{"compound": "the reaction Ti(CH3)Cp2* → Ti(CH3)(Cp)* + (Cp)* on Si/Ti-terminated Ti5Si3(0001)", "method": "optB88-vdW//rev-vdW-DF2", "remark": "the same calculation in rev-vdW-DF2 missed its lab check; the program warned about an electronic state; an adsorbate's ring lies on the surface, and has nearly left its metal; an earlier saddle may be higher", "activation barrier from the adsorbed reactant [eV]": 0.66}
{"compound": "(-111) facet of monoclinic HfO2 hydroxylated to 2.3 terminal and 2.3 bridging OH sites per nm²", "system": "band of the Hf-O stretch of O bonded to Hf and Ta (mixed with the antisymmetric Hf-O stretch of O bonded to three Hf and Ta; one mode per cell) at the reacting site after the step O-H* + TaCl5 → O-TaCl4* + HCl, in-plane cell area of 1.3 nm²", "method": "r2SCAN+rVV10", "remark": "not checked against measurements; the product may have lower forms", "infrared intensity (per cell, field normal to the surface) [km/mol]": 2.6}
{"compound": "TiAl3", "space_group": "I4/mmm", "system": "S migration by the interstitial mechanism", "method": "RPBE on rescaled r2SCAN geometries", "remark": "not checked against measurements", "migration barrier for diffusion in three dimensions (without zero-point energy) [eV]": 1.03, "migration barrier for diffusion in three dimensions (with zero-point energy from r2SCAN) [eV]": 1.00}
{"compound": "EtOH adsorbed on fluorinated bixbyite Y2O3(111), with 9.3 F per nm²", "system": "molecularly adsorbed at 0.52 per nm²", "method": "r2SCAN+rVV10", "remark": "one of several forms of this termination", "net Bader charge on the adsorbate [e]": 0.03, "vacuum level shift on adsorption [eV]": -0.38}
{"compound": "α-quartz silica", "space_group": "P3221", "system": "Vac_O-F_O pair, net spin moment: 1 μB for charge +2, 0 μB for charge +1, metastable defect configuration for charge +2", "method": "DD-r2SCAN", "remark": "one charge is never the lowest (negative U); the pair isn't bound at some charges", "mass-weighted displacement ΔQ between the charge states (+2/+1) [amu^½ Å]": 5.36, "largest displacement of an atom between the charge states (+2/+1) [Å]": 0.57}
{"compound": "second intermediate in the aqueous cleavage of the Si-Sb bond of SiH2(OH)-SbH2 (a cluster model of antimony-doped silicon) by HF2⁻ with NH4⁺", "system": "3 further explicit waters, etchant at 1 mol/L, its parts already together, associative path; at this point: with the bond broken and a new group on the center", "method": "B3LYP-D4/C-PCM", "Si-Sb distance (bond to the leaving group) [Å]": 3.943, "Si-F distance (new bond) [Å]": 1.629, "angle between the new bond and the bond to the leaving group [degrees]": 168}
{"compound": "Ga2O3", "space_group": "R-3c", "system": "corundum-type structure, in tension along [10-10], other stresses relaxed", "method": "RPBE", "true tensile stress (at 1% tensile strain) [GPa]": 2.33, "true tensile stress (at 2.5% tensile strain) [GPa]": 5.41, "true tensile stress (at 5% tensile strain) [GPa]": 9.34, "true tensile stress (at 6.2% tensile strain) [GPa]": 10.6, "true tensile stress (at 7.5% tensile strain) [GPa]": 11.2, "true tensile stress (at 8.4% tensile strain) [GPa]": 11.3}
{"compound": "near-interface Si vacancy, HfO2/SiO2 on (110) Si", "system": "6.5 Å into the Si from interface 4, the lower (110) face of Si against SiO2, at a site bonded to 4 Si, Fermi level at the VBM of Si, against Si", "method": "HISS", "remark": "one site in one model; not checked against measurements", "formation energy (charge 0) [eV]": 4.60}
{"compound": "the aqueous cleavage of the Ga-P bond of Ga(OH)2(H2O)-PH2 (a cluster model of GaP) by HBr", "system": "3 further explicit waters, etchant at 1 mol/L, its parts already together, a path on which the metal first binds the new group", "method": "LC-ωPBE-D3(BJ)/SMD//B3LYP-D4", "remark": "this method missed its lab check; the vibrations don't confirm a saddle; includes the metal's uptake of water; the metal may hold too few waters", "Gibbs energy of the first transition state relative to the separated reactants (Ga-Br forms, 25 °C) [kJ/mol]": -14.3}
{"compound": "wurtzite gallium nitride", "space_group": "P63mc", "system": "Ga_i-P_N pair, net spin moment: 0 μB for charge +3, 1 μB for charge +2, metastable defect configuration for charge +3", "method": "HSE06", "remark": "one charge is never the lowest (negative U); such barriers missed their lab check, and real ones can be far lower", "Marcus capture barrier (electron capture at charge +3) [eV]": 0.10, "classical capture barrier from the configuration-coordinate curves (hole capture at charge +2) [eV]": 0.47, "Marcus capture barrier (hole capture at charge +2) [eV]": 0.38}
{"compound": "amorphous oxide with a metal composition of In:Ga:Zn = 4:1:1", "system": "O atom (bonded to 3 In and 1 Ga; to 2 In and 2 Ga without the defect; 2.36 Å from the defect) at an O vacancy (charge +2; the missing O was bonded to 3 In; nearest metals In at 2.3 Å, In at 2.5 Å, In at 2.8 Å, In at 3.0 Å and In at 3.1 Å)", "method": "r2SCAN", "remark": "not checked against measurements; a learned potential made the glass; without the cell's charged background, about 0.2 eV higher per unit of positive charge; with the core hole its sign may differ", "initial-state O 1s binding-energy shift (relative to its element's mean in the defect-free film) [eV]": 0.35, "initial-state O 1s binding-energy shift (relative to the same atom without the defect) [eV]": 0.52}
{"compound": "hexagonal lanthana", "system": "Ge_La-Al_La pair, charge -1, C1 but nearly Cs symmetry, local vibrational mode: the 2nd highest of 4, mainly a stretch of O-Al", "method": "HSE06 at r2SCAN's lattice", "remark": "its lab check passed, but had no case like this", "harmonic wavenumber [cm-1]": 668}
{"compound": "a-InGaZnO4 (cooling rate 3 K/ps)", "system": "O atom (bonded to 3 In and 1 Zn at 1.96 to 2.50 Å), defect-free, melt-quenched sample 6", "method": "HSE06 on r2SCAN geometries", "remark": "such values missed their lab check; a learned potential made the glass", "quadrupole coupling C_Q of ¹⁷O [MHz]": -2.82}
{"compound": "gaseous InMe3(PMe3)", "system": "name: trimethyl(trimethylphosphine)indium", "method": "binary-encounter-Bethe (BEB) theory on G0W0 levels//ωB97X-D3(BJ)", "remark": "not checked against measurements", "electron-impact ionization rate coefficient (Maxwellian electrons, kT = 2 eV) [m³/s]": 1.1e-15, "electron-impact ionization rate coefficient (Maxwellian electrons, kT = 3 eV) [m³/s]": 7.5e-15, "electron-impact ionization rate coefficient (Maxwellian electrons, kT = 5 eV) [m³/s]": 4.4e-14, "electron-impact ionization rate coefficient (Maxwellian electrons, kT = 10 eV) [m³/s]": 2.1e-13}
{"compound": "amorphous In-Ga-Zn oxide (In:Ga:Zn = 1:2:1)", "system": "Ga atom (bonded to 5 O; 3.22 Å from the defect) at an O vacancy with one H 3.5 Å away (charge -1; as H on metal; the missing O was bonded to 1 In and 2 Ga; the metals nearest to the vacant site are In at 1.5 Å, Ga at 1.7 Å, In at 2.6 Å, Ga at 2.9 Å and Ga at 3.2 Å)", "method": "LAK on r2SCAN geometries", "remark": "such values missed their lab check; a learned potential made the glass; metals trap two of the electrons, and in HSE06 such forms are almost never as stable as charge +1", "quadrupole coupling C_Q of ⁷¹Ga [MHz]": 6.2}
{"compound": "CH3CHCHC(ads) → CH2CHCHC(ads) + H(ads) on hexagonal MoSi2(10-11) (Si termination)", "method": "harmonic transition-state theory on RPBE//rev-vdW-DF2", "log10 of the forward rate constant in s⁻¹ (200 °C)": 0.5, "log10 of the forward rate constant in s⁻¹ (300 °C)": 2.7, "log10 of the forward rate constant in s⁻¹ (400 °C)": 4.2, "log10 of the backward rate constant in s⁻¹ (300 °C, per site at unit coverages)": 2.6}